## FeCrVO7 [C2/m]
r2SCAN+U results
remark: the magnetic order is undecided
site magnetic moment (max.): 3.94 Bohr magnetons
saturation magnetic polarisation Js: 0.00 T
ferromagnetic stabilization energy relative to the lowest competing magnetic order: -27 meV per magnetic atom

## cubic KSrTiOsO6 [F-43m, #216]
r2SCAN+U results
site magnetic moment (max.): 1.11 Bohr magnetons
saturation magnetic polarisation Js: 0.00 T
magnitude of the spin polarisation of the Fermi-level density of states: 0.0 %
ferromagnetic stabilization energy relative to the lowest competing magnetic order: -184 meV per magnetic atom

## monoclinic Cs2RbCrO4 [P21, #4]
DFT (r2SCAN) results
remark: the magnetic order is undecided
site magnetic moment (max.): 0.75 Bohr magnetons
saturation magnetic polarisation Js: 0.07 T
ferromagnetic stabilization energy relative to the lowest competing magnetic order: 0.0 meV per magnetic atom

## Rb2LiNiF6 [C2/m]
r2SCAN+U results
remark: the magnetic order is undecided
site magnetic moment (max.): 0.94 Bohr magnetons
saturation magnetic polarisation Js: 0.08 T
ferromagnetic stabilization energy relative to the lowest competing magnetic order: 0.0 meV per magnetic atom

## hexagonal VMnGe [P-62m, #189]
DFT (r2SCAN) results
site magnetic moment (max.): 3.40 Bohr magnetons
saturation magnetic polarisation Js: 0.44 T
magnitude of the spin polarisation of the Fermi-level density of states: 59 %

## orthorhombic FeGa4N5 [Cmc21, #36]
r2SCAN+rVV10 results
site magnetic moment (max.): 3.40 Bohr magnetons
saturation magnetic polarisation Js: 0.00 T
ferromagnetic stabilization energy relative to the lowest competing magnetic order: -534 meV per magnetic atom

## rhombohedral Li3CoO2(O2)2 [R-3m, #166]
r2SCAN+U results
remark: the magnetic order is undecided
site magnetic moment (max.): 0.33 Bohr magnetons
saturation magnetic polarisation Js: 0.00 T
magnitude of the spin polarisation of the Fermi-level density of states: 0.0 %
ferromagnetic stabilization energy relative to the lowest competing magnetic order: -2 meV per magnetic atom

## hexagonal Ti4VS5 [P-6m2, #187]
DFT (r2SCAN) results
site magnetic moment (max.): 1.75 Bohr magnetons
saturation magnetic polarisation Js: 0.00 T
magnitude of the spin polarisation of the Fermi-level density of states: 0.0 %
ferromagnetic stabilization energy relative to the lowest competing magnetic order: -142 meV per magnetic atom

## rhombohedral FeF3 [R-3c]
r2SCAN+U results
site magnetic moment (max.): 4.08 Bohr magnetons
saturation magnetic polarisation Js: 0.00 T
ferromagnetic stabilization energy relative to the lowest competing magnetic order: -135 meV per magnetic atom
expt.: ordered moment = 4.45 μB (rhombohedral, for Fe, neutron diffraction), saturation magnetisation = 0.004 T (300 K)

## rhombohedral SrLaCoFeO6 [R3, #146]
r2SCAN+U results
site magnetic moment (max.): 3.76 Bohr magnetons
saturation magnetic polarisation Js: 0.61 T
ferromagnetic stabilization energy relative to the lowest competing magnetic order: 62 meV per magnetic atom

## Sr2CoSbO6 [C2/m]
DFT (PBE) results
site magnetic moment (max.): 2.66 Bohr magnetons
saturation magnetic polarisation Js: 0.00 T
ferromagnetic stabilization energy relative to the lowest competing magnetic order: -101 meV per magnetic atom

## tetragonal Sr4Cu2Ti2O11 [I4/mmm, #139]
DFT (r2SCAN) results
site magnetic moment (max.): 0.55 Bohr magnetons
saturation magnetic polarisation Js: 0.00 T
magnitude of the spin polarisation of the Fermi-level density of states: 0.0 %
ferromagnetic stabilization energy relative to the lowest competing magnetic order: -1 meV per magnetic atom

## Na3Mn2Co2P4 [I4mm]
DFT (r2SCAN) results
site magnetic moment (max.): 3.51 Bohr magnetons
saturation magnetic polarisation Js: 0.09 T
magnitude of the spin polarisation of the Fermi-level density of states: 2 %
ferromagnetic stabilization energy relative to the lowest competing magnetic order: -181 meV per magnetic atom

## monoclinic Fe3OsSb8 [P2/m, #10]
DFT (r2SCAN) results
remark: the magnetic order is undecided
site magnetic moment (max.): 1.72 Bohr magnetons
saturation magnetic polarisation Js: 0.00 T
magnitude of the spin polarisation of the Fermi-level density of states: 0.0 %
ferromagnetic stabilization energy relative to the lowest competing magnetic order: -6 meV per magnetic atom

## hexagonal CrMnGaC [P63mc, #186]
DFT (PBE) results
site magnetic moment (max.): 1.77 Bohr magnetons
saturation magnetic polarisation Js: 0.52 T
magnitude of the spin polarisation of the Fermi-level density of states: 91 %
ferromagnetic stabilization energy relative to the lowest competing magnetic order: 8 meV per magnetic atom

## monoclinic Mn3Fe2Se6 [C2, #5]
DFT (r2SCAN) results
site magnetic moment (max.): 4.11 Bohr magnetons
ferromagnetic stabilization energy relative to the lowest competing magnetic order: -315 meV per magnetic atom